- monoclinic HfO2 (P2_1/c, monoclinic), hafnium–oxygen divacancy (V_Hf–V_O): HSE06 hybrid DFT (remark: v_Hf(-4) may not be converged) pair binding energy for V_Hf^{-4} + V_O^{+2} ⇌ (V_Hf-V_O)^{-2} (energy released on pairing) 3.44 eV, pair binding energy for V_Hf^{-4} + V_O^{+1} ⇌ (V_Hf-V_O)^{-3} (energy released on pairing) 1.93 eV